Computed values

| compound | symmetry | functional | bulk modulus [GPa] |
|---|---|---|---|
| TaZrSi2AsS | #129 | r2SCAN | 145 |
| CdBaO | #129 | r2SCAN | 61 |
| Na22Ge4S9 | #1 | r2SCAN | 21 |
| OsScLaBaSiO3 | #57 | r2SCAN | 84 |
| Bi4TiBa4 | #15 | r²SCAN+rVV10 | 32 |
| Ag2BaSiS4 | #23 | r²SCAN+rVV10 | 52 |
| ThWCoSi2 | Cccm | r2SCAN | 151 |
| BiPbBaSbO6 | #4 | r2SCAN | 99 |
| 2H-CuYO2 | #194 | r2SCAN | 128 |
| Nb3Ru7O20 | #13 | r2SCAN | 234 |
| Cs2AuH2 | Cmce | r²SCAN+rVV10 | 6 |
| V4CrAl4Ga2SiO24 | #1 | r2SCAN | 107 |
| Al4Re7Mo | #8 | r2SCAN | 264 |
| UZr2C3 | P-3m1 | r2SCAN | 200 |
| SnZn2HgLi2S6 | #81 | r2SCAN | 49 |
| Ho2OCl3 | #12 | r²SCAN+rVV10 | 45 |